| formula | symmetry | theory | volume [Å³ per atom] |
|---|---|---|---|
| InSbTe3 | Pnma | HSE06+D3 | 31 |